DFT results

compound & symmetry & system & method & surface energy σ [J/m^2] \\
\hline
ScHfTaO₆ & P321, trigonal & (30-32) slab & DFT-r2SCAN & 1.48 \\
Zr₆Pd₇Al₁₆ & Fm-3m, cubic & (331) slab & DFT-PBEsol & 1.86 \\
BiZr₄Te₃ & P-6m2, hexagonal & (10-10) slab & r²SCAN+D4 & 0.93 \\
TiCuGa₂ & P4/mmm, tetragonal & (211) slab & r²SCAN+rVV10 & 2.03 \\